Computed values

When a Li substitutional on Mg adjacent to H in an interstitial position in B1 MgO (charge 0, Cs symmetry, local vibrational mode: the 2nd highest of 2, a bend or wag of H across its bond to O) is calculated with HSE06 at r2SCAN's lattice, the mode frequency (harmonic) is 1226 cm^-1. When the band of the C-H stretch of CH bonded to two C and Ru (the higher in wavenumber of 2 such; one mode per cell) at the reacting site after the step Ru(chd)(CO)3 → Ru(chd)(CO)2* + CO (chd = 1,3-cyclohexadiene) on hydroxylated α-Al2O3(0001) slab bearing 15.3 bridging OH per square nanometer of surface (A_cell = 1.4 nm²) is calculated with r2SCAN+rVV10 (remark: such values missed their lab check in r2SCAN+rVV10; the product may have lower forms), the harmonic normal-mode frequency is 3160 cm^-1, the ν_anh (Morse estimate) is 3030 cm^-1 and the harmonic freq. (deuterated, H → D) is 2340 cm^-1. When a S substitutional on Si in 4H-SiC (4H polytype, charge +2, C3v symmetry, local vibrational mode: the 3rd highest of 3, mostly of atoms other than the defect's S, in a phonon gap) is calculated with PBEsol at r2SCAN's lattice (remark: its lab check passed, but had no case like this), the mode frequency (harmonic) is 683 cm^-1. We ran PBEsol on the band of the Ru-F stretch of F bonded to Ru and W (mixed with the Ru-W stretch of W bonded to four F and three Ru; one mode per cell) at the reacting site before the step WF4* → WF3* + F* (earlier: WF6 dissociates at its bond to F, then the fragment gives F to the face) on bare Ru(0001) surface (A_cell = 1.0 nm²) (remark: such values missed their lab check in r2SCAN+rVV10) and found that its harmonic normal-mode frequency is 304 cm^-1.